Calculated properties

Hf5Rh6Pd (space group Immm) by r²SCAN → occupation n_5d per Hf atom 2.8, occupied Hf 5d band center relative to the Fermi level -3.38 eV, occupation n_4d per Rh atom 8.3, occupied Rh 4d band center relative to the Fermi level -3.27 eV, occupation n_4d per Pd atom 9.2, occupied Pd 4d band center relative to the Fermi level -3.35 eV